Simulation summary

With HSE06, we obtain for (NH4)2K3Al4TaF22 (P1) a heat of formation of -2.8 eV/atom.